- Y3O4 (space group P-3m1): r2SCAN+rVV10 (remark: the magnetic order is undecided) largest atomic moment 0.05 μB, magnetisation 0.09 T, size of the spin polarisation at Fermi level 56 %
- Rb3Ba10Cu2Nb15O50 (space group P2/m), (001) surface, on: cation: r²SCAN adsorption energy of H2O on a metal or metalloid ion -0.68 eV, adsorption energy of NH3 on a metal or metalloid ion -1.12 eV, adsorption energy of H2O on a metal or metalloid ion less that of NH3 0.44 eV
- W6SrO12 (space group R-3): r²SCAN volume 12.3 Å³ per atom
- Li2Zr3N4 (space group P-3m1): r²SCAN magnetic moment 0.00 μB per atom
- Zr6In2N (space group Fm-3m), (211) surface: r²SCAN work function 3.70 eV
- La3CuSnSe7 (space group P63): r2SCAN+rVV10 electrons' least distance to the next band, among the states near their edge 0.37 eV, electron mass in the lightest direction 0.49 mₑ, electron mass in the heaviest direction 1.13 mₑ, distance from the electrons' edge to the other spin's 0.00 eV, electrons' distance to the next band at their edge 0.73 eV, holes' least distance to the next band, among the states near their edge 0.00 eV
- Ga5AgSe8 (space group I-4): r2SCAN+rVV10 density 5.29 g/cm³, cohesive energy 3.48 eV/atom
- Al16CuPd6Sc6 (space group Immm), interstitial nitrogen (N_i): r²SCAN binding energy of one added N atom 4.53 eV, volume that one added N atom takes up -4.3 Å³, change of the cell's net moment with one N atom added -6.06 μB
- AlOsSb (201) surface (space group Cmce): r2SCAN+rVV10 surface energy 1.23 J/m²
- Ru27La8CaSi17C (space group Cm): r²SCAN density 8.19 g/cm³, energy above competing phases 113 meV/atom, cohesive energy 6.01 eV/atom, states at Fermi level 0.54 per eV per atom
- SnZn13Bi2O8F24 (space group P2/m): r2SCAN+rVV10 volume 11.7 Å³ per atom
- ScUC2 (space group R-3m): r²SCAN formation energy -0.48 eV per atom